Calculated properties

vacant O site near the boundary between non-crystalline La2O3 and non-crystalline SiO2, interface 2, depth 3.3 Å into a-SiO2, 2 silicon neighbors; TASK (remark: one site in one model; shallow levels aren't counted; a nearby site is lower; a lower state of another sort isn't counted); preferred charge state for a Fermi level at the valence band top of amorphous La2O3: 2 e; charge state of lowest formation energy at the conduction band minimum of amorphous La2O3: 0.00 e